Q: What does r2SCAN give for Sn2TaNbO7 [Cm]?
A: The average distance from Nb to its 4 nearest neighbors is 1.892 Å and the average distance from Ta to its 4 nearest neighbors is 1.900 Å.

Task: estimate the r2SCAN result for monoclinic YNbO<sub>4</sub>.
Answer: average distance from Nb to its 4 nearest neighbors 1.887 Å